Calculated properties

A Ga atom (bonded to 4 O; 3.77 Å from the defect) at an O vacancy (charge +2; the missing O was bonded to 2 Ga and 1 Zn; nearest metals Zn at 1.9 Å, Ga at 2.5 Å, Ga at 2.8 Å, Ga at 2.8 Å and Ga at 3.2 Å) in non-crystalline Ga-Zn oxide of metal composition Ga:Zn = 2:1 was studied in r2SCAN (remark: not checked against measurements; a learned potential made the glass; without the cell's charged background, about 0.2 eV higher per unit of positive charge; with the core hole its sign may differ), where its initial-state Ga 1s binding-energy shift (relative to its element's mean in the defect-free film) equals 0.19 eV and its initial-state Ga 1s binding-energy shift (relative to the same atom without the defect) equals 0.15 eV.

Within r2SCAN, a Ga atom (bonded to 4 O; 2.39 Å from the defect) at interstitial H (charge -1; as H on metal; nearest metals Ga at 1.5 Å, Ga at 2.4 Å, Ga at 2.6 Å, Ga at 3.0 Å and Ga at 3.1 Å) in amorphous Ga-Zn oxide (Ga:Zn = 5:1) (remark: not checked against measurements; a learned potential made the glass; usually not the lowest form at this charge; without the cell's charged background, about 0.2 eV higher per unit of positive charge; with the core hole its sign may differ) is found to have an initial-state Ga 1s binding-energy shift (relative to its element's mean in the defect-free film) of -0.21 eV and an initial-state Ga 1s binding-energy shift (relative to the same atom without the defect) of -0.24 eV.

Within r2SCAN, a Ga atom (neighbours O at 1.83, 1.84, 1.85 and 1.90 Å; nearest metal Zn at 2.73 Å; 3.41 Å from the defect) at interstitial H (charge +1; as a hydroxyl; nearest metals Zn at 2.5 Å, Zn at 2.5 Å, Zn at 2.6 Å, Zn at 2.8 Å and Zn at 2.9 Å) in non-crystalline Ga-Zn oxide of metal composition Ga:Zn = 1:5 (remark: not checked against measurements; a learned potential made the glass; includes a lasting rearrangement of the glass; without the cell's charged background, about 0.2 eV higher per unit of positive charge; with the core hole its sign may differ) is found to have an initial-state Ga 1s binding-energy shift (relative to its element's mean in the defect-free film) of 0.56 eV and an initial-state Ga 1s binding-energy shift (relative to the same atom without the defect) of 0.48 eV.

A Ga atom (bonded to 4 O; 3.00 Å from the defect) at an O vacancy holding one H (charge -1; as H on metal; the missing O was bonded to 3 Ga; nearest metals Ga at 1.9 Å, Ga at 1.9 Å, Ga at 2.0 Å, Ga at 2.6 Å and Ga at 3.2 Å) in amorphous form of Ga$_2$O$_3$ was studied in r2SCAN (remark: not checked against measurements; a learned potential made the glass; metals trap two of the electrons; without the cell's charged background, about 0.2 eV higher per unit of positive charge; with the core hole its sign may differ), where its initial-state Ga 1s binding-energy shift (relative to its element's mean in the defect-free film) equals 0.33 eV and its initial-state Ga 1s binding-energy shift (relative to the same atom without the defect) equals -0.03 eV.

A Ga atom (bonded to 4 O; 3.85 Å from the defect) at an O vacancy holding two H (charge +2; as one H on metal and a hydroxyl; the missing O was bonded to 2 Ga and 1 Zn; nearest metals Ga at 1.7 Å, Ga at 1.9 Å, Zn at 2.3 Å, Zn at 2.7 Å and Ga at 3.4 Å) in non-crystalline Ga-Zn oxide of metal composition Ga:Zn = 1:1 was studied in r2SCAN (remark: not checked against measurements; a learned potential made the glass; without the cell's charged background, about 0.2 eV higher per unit of positive charge; with the core hole its sign may differ), where its initial-state Ga 1s binding-energy shift (relative to its element's mean in the defect-free film) equals -0.11 eV and its initial-state Ga 1s binding-energy shift (relative to the same atom without the defect) equals 0.15 eV.

A Ga atom (bonded to 4 O; 3.25 Å from the defect) at an O vacancy (charge +2; the missing O was bonded to 1 In and 2 Ga; nearest metals Ga at 2.0 Å, Ga at 2.1 Å, In at 2.2 Å, Ga at 3.3 Å and Ga at 3.5 Å) in non-crystalline In-Ga oxide of metal composition In:Ga = 1:2 was studied in r2SCAN (remark: not checked against measurements; a learned potential made the glass; without the cell's charged background, about 0.2 eV higher per unit of positive charge; with the core hole its sign may differ), where its initial-state Ga 1s binding-energy shift (relative to its element's mean in the defect-free film) equals -0.05 eV and its initial-state Ga 1s binding-energy shift (relative to the same atom without the defect) equals 0.13 eV.

A Ga atom (neighbours O at 1.88, 1.96, 1.97 and 1.98 Å; H at 1.66 Å; nearest metal Zn at 2.91 Å; 1.66 Å from the defect) at an O vacancy holding one H (charge +1; as H on metal; the missing O was bonded to 1 In, 2 Ga and 1 Zn; nearest metals Ga at 2.0 Å, Zn at 2.1 Å, In at 2.3 Å, Ga at 2.4 Å and Ga at 3.4 Å) in amorphous indium gallium zinc oxide with an atomic ratio of In:Ga:Zn = 2:3:1 was studied in r2SCAN (remark: not checked against measurements; a learned potential made the glass; includes a lasting rearrangement of the glass; without the cell's charged background, about 0.2 eV higher per unit of positive charge; with the core hole its sign may differ), where its initial-state Ga 1s binding-energy shift (relative to its element's mean in the defect-free film) equals 0.23 eV and its initial-state Ga 1s binding-energy shift (relative to the same atom without the defect) equals -0.01 eV.

Within r2SCAN, a Ga atom (bonded to 4 O; 3.66 Å from the defect) at an O vacancy holding two H (charge 0; as two H on metals; the missing O was bonded to 3 In and 1 Ga; nearest metals Ga at 1.8 Å, In at 2.3 Å, In at 2.4 Å, In at 2.5 Å and In at 3.6 Å) in amorphous indium gallium zinc oxide with an atomic ratio of In:Ga:Zn = 10:1:1 (remark: not checked against measurements; a learned potential made the glass; includes a lasting rearrangement of the glass; with the core hole its sign may differ) is found to have an initial-state Ga 1s binding-energy shift (relative to its element's mean in the defect-free film) of 0.24 eV and an initial-state Ga 1s binding-energy shift (relative to the same atom without the defect) of -0.14 eV.

A Ga atom (with a share of the trapped electrons; neighbours O at 1.89, 1.89 and 1.96 Å; nearest metal Ga at 2.66 Å; 1.53 Å from the defect) at an O vacancy (charge 0; the missing O was bonded to 3 Ga; nearest metals Ga at 1.5 Å, Ga at 1.6 Å, Ga at 2.4 Å, In at 3.4 Å and Ga at 3.4 Å) in amorphous In-Ga oxide (In:Ga = 1:1) was studied in r2SCAN (remark: not checked against measurements; a learned potential made the glass; with the core hole its sign may differ), where its initial-state Ga 1s binding-energy shift (relative to its element's mean in the defect-free film) equals 0.06 eV and its initial-state Ga 1s binding-energy shift (relative to the same atom without the defect) equals 0.15 eV.

Within r2SCAN, a Ga atom (bonded to 5 O; 3.63 Å from the defect) at an O vacancy with one H 3.5 Å away (charge -1; as H on metal; the missing O was bonded to 1 In and 3 Zn; the metals nearest to the vacant site are In at 1.6 Å, In at 1.8 Å, Zn at 2.0 Å, Zn at 3.6 Å and In at 3.9 Å) in amorphous InGaZnO$_4$ generated with a cooling rate of 270 K/ps (remark: not checked against measurements; a learned potential made the glass; metals trap two of the electrons, and in HSE06 such forms are almost never as stable as charge +1; includes a lasting rearrangement of the glass; without the cell's charged background, about 0.2 eV higher per unit of positive charge; with the core hole its sign may differ) is found to have an initial-state Ga 1s binding-energy shift (relative to its element's mean in the defect-free film) of -0.22 eV and an initial-state Ga 1s binding-energy shift (relative to the same atom without the defect) of 0.06 eV.

A Ga atom (bonded to 5 O; 3.05 Å from the defect) at interstitial H (charge +1; as a hydroxyl; nearest metals Ga at 2.4 Å, In at 2.6 Å, Ga at 2.7 Å, Ga at 3.1 Å and Ga at 3.2 Å) in amorphous indium gallium zinc oxide with an atomic ratio of In:Ga:Zn = 3:2:1 was studied in r2SCAN (remark: not checked against measurements; a learned potential made the glass; includes a lasting rearrangement of the glass; without the cell's charged background, about 0.2 eV higher per unit of positive charge; with the core hole its sign may differ), where its initial-state Ga 1s binding-energy shift (relative to its element's mean in the defect-free film) equals 0.09 eV and its initial-state Ga 1s binding-energy shift (relative to the same atom without the defect) equals 0.09 eV.

Within r2SCAN, a Ga atom (bonded to 4 O; 3.25 Å from the defect) at an O vacancy (charge +2; the missing O was bonded to 1 In and 3 Zn; nearest metals Zn at 1.9 Å, Zn at 2.4 Å, Zn at 2.4 Å, In at 2.6 Å and Zn at 3.1 Å) in amorphous indium gallium zinc oxide with an atomic ratio of In:Ga:Zn = 2:1:2 (remark: not checked against measurements; a learned potential made the glass; without the cell's charged background, about 0.2 eV higher per unit of positive charge; with the core hole its sign may differ) is found to have an initial-state Ga 1s binding-energy shift (relative to its element's mean in the defect-free film) of -0.40 eV and an initial-state Ga 1s binding-energy shift (relative to the same atom without the defect) of -0.20 eV.